{"formula": "C6H6", "sg": "Pbca, orthorhombic", "xc": "r2SCAN+rVV10 shifted to the HSE06 gap", "onset of direct absorption at 1 per μm [eV]": 5.53, "calculated onset above band gap [eV]": 0.16, "onset of direct absorption at 10 per μm [eV]": 5.61, "direct absorption at 589 nm [per μm]": 0.00, "efficiency of an ideal solar cell 0.5 μm thick by direct absorption [%]": 0.0}
{"formula": "Rb6NiSi2O8", "sg": "P-1", "xc": "r2SCAN+U shifted to the HSE06 gap", "onset of direct absorption at 1 per μm [eV]": 5.34, "calculated onset above band gap [eV]": 0.97, "onset of direct absorption at 10 per μm [eV]": 5.84, "direct absorption at 589 nm [per μm]": 0.00, "efficiency of an ideal solar cell 0.5 μm thick by direct absorption [%]": 0.0}
{"formula": "orthorhombic epsilon-Ga2O3", "xc": "r2SCAN shifted to the HSE06 gap", "onset of direct absorption at 1 per μm [eV]": 4.35, "calculated onset above band gap [eV]": 0.06, "onset of direct absorption at 10 per μm [eV]": 5.56, "direct absorption at 589 nm [per μm]": 0.00, "efficiency of an ideal solar cell 0.5 μm thick by direct absorption [%]": 0.0}
{"formula": "FrClO4", "sg": "P42/nmc, tetragonal", "xc": "r2SCAN shifted to the HSE06 gap", "onset of direct absorption at 1 per μm [eV]": 8.74, "calculated onset above band gap [eV]": 1.45, "onset of direct absorption at 10 per μm [eV]": 8.90, "direct absorption at 589 nm [per μm]": 0.00, "efficiency of an ideal solar cell 0.5 μm thick by direct absorption [%]": 0.0}
{"formula": "TlBi(CO3)2", "sg": "C2/c", "xc": "r2SCAN shifted to the HSE06 gap", "onset of direct absorption at 1 per μm [eV]": 5.09, "calculated onset above band gap [eV]": 0.02, "onset of direct absorption at 10 per μm [eV]": 5.53, "direct absorption at 589 nm [per μm]": 0.00, "efficiency of an ideal solar cell 0.5 μm thick by direct absorption [%]": 0.0}
{"formula": "BaFe2Cl8", "sg": "C2/c, monoclinic", "xc": "r2SCAN+U+rVV10 shifted to the HSE06 gap", "onset of direct absorption at 1 per μm [eV]": 3.73, "calculated onset above band gap [eV]": 0.07, "onset of direct absorption at 10 per μm [eV]": 3.88, "direct absorption at 589 nm [per μm]": 0.00, "efficiency of an ideal solar cell 0.5 μm thick by direct absorption [%]": 0.5}
{"formula": "Rb5TlI6", "sg": "C2/m, monoclinic", "xc": "r2SCAN shifted to the HSE06 gap with spin–orbit coupling", "onset of direct absorption at 1 per μm [eV]": 4.20, "calculated onset above band gap [eV]": 0.02, "onset of direct absorption at 10 per μm [eV]": 4.21, "direct absorption at 589 nm [per μm]": 0.00, "efficiency of an ideal solar cell 0.5 μm thick by direct absorption [%]": 0.0}
{"formula": "Zn4V2O9", "sg": "P-3c1, trigonal", "xc": "r2SCAN shifted to the HSE06 gap", "onset of direct absorption at 1 per μm [eV]": 2.87, "calculated onset above band gap [eV]": 0.03, "onset of direct absorption at 10 per μm [eV]": 3.43, "direct absorption at 589 nm [per μm]": 0.00, "efficiency of an ideal solar cell 0.5 μm thick by direct absorption [%]": 5.6}
{"formula": "Cs2Pb(TeO3)2", "sg": "R-3m", "xc": "r2SCAN shifted to the HSE06 gap", "onset of direct absorption at 1 per μm [eV]": 4.21, "calculated onset above band gap [eV]": 0.32, "onset of direct absorption at 10 per μm [eV]": 4.61, "direct absorption at 589 nm [per μm]": 0.00, "efficiency of an ideal solar cell 0.5 μm thick by direct absorption [%]": 0.0}
{"formula": "Na3InS3", "sg": "C2/c", "xc": "r2SCAN+rVV10 shifted to the HSE06 gap", "onset of direct absorption at 1 per μm [eV]": 3.42, "calculated onset above band gap [eV]": 0.05, "onset of direct absorption at 10 per μm [eV]": 4.12, "direct absorption at 589 nm [per μm]": 0.00, "efficiency of an ideal solar cell 0.5 μm thick by direct absorption [%]": 1.6}
{"formula": "ScGa2AlO6", "sg": "C2/c, monoclinic", "xc": "r2SCAN shifted to the HSE06 gap", "onset of direct absorption at 1 per μm [eV]": 5.17, "calculated onset above band gap [eV]": 0.17, "onset of direct absorption at 10 per μm [eV]": 6.08, "direct absorption at 589 nm [per μm]": 0.00, "efficiency of an ideal solar cell 0.5 μm thick by direct absorption [%]": 0.0}
{"formula": "AgPb2Cl5", "sg": "C2/c, monoclinic", "xc": "r2SCAN shifted to the HSE06 gap with spin–orbit coupling", "onset of direct absorption at 1 per μm [eV]": 3.16, "calculated onset above band gap [eV]": 0.27, "onset of direct absorption at 10 per μm [eV]": 4.13, "direct absorption at 589 nm [per μm]": 0.00, "efficiency of an ideal solar cell 0.5 μm thick by direct absorption [%]": 3.4}